DFT results

Within HSE06, CuGa4AlTe8 in P-42m is found to have a computed E$_g$ (direct) of 0.96 eV, a computed E$_g$ (with SOC) of 0.72 eV and a computed SOC-corrected minimum direct gap of 0.72 eV. Within r2SCAN+U shifted to the HSE06 gap, AcCrO$_8$P$_2$ in P-3, No. 147 is found to have a refractive index in the long-wavelength limit of 1.77, an optical permittivity ε$_{opt}$ of 3.12, an index of refraction n for 589 nm light of 1.79, a long-wavelength refractive-index anisotropy of 0.018, a birefringence value (Δn) at λ = 589 nm of 0.019 and an Abbe value of 58.